Within HSE06 on r²SCAN+rVV10 geometries, an antiparallel bilayer of PtSe2 on HfSe2 in AbC AcB stacking (sites lettered from the bottom, anions in capitals, strained to a common lattice) (remark: not checked against measurements) is found to have a Γ-point valence band edge referenced to the upper vacuum level of -6.034 eV, a share of the VBM partial charge density in layer 1 from the bottom of 89 %, a share of the VBM partial charge density in layer 2 from the bottom of 11 %, a CBM energy at the M point referenced to the top-surface vacuum level of -4.892 eV, a share of the CBM partial charge density in layer 1 from the bottom of 99 % and a share of the CBM partial charge density in layer 2 from the bottom of 1 %.